When AuAsSe (P2₁/m, no. 11) is calculated with r2SCAN meta-GGA, the mean distance from the Au site to its 8 nearest neighbours is 2.952 Å.